| formula | space group | theory | remark | formation energy per atom [eV per atom] |
|---|---|---|---|---|
| Sr3V2O5H2 | Immm, No. 71 | r2SCAN | not the ground state | -2.4 |